Simulation summary

We ran r²SCAN ΔSCF on r²SCAN+rVV10 geometries on an F atom (in F5Mo; bonded to Mo; F-Mo 1.82 Å; one of 3 alike) of reacted MoF6 (split into F5Mo (on O and Sn) and F (on Sn)) on bare rutile SnO2(110) (coverage 0.78 per nm²) (remark: not checked against measurements; other products may be lower) and found that its initial-state component of the F 1s binding energy shift with respect to F bound to Mo in gaseous MoF₆ is 0.43 eV.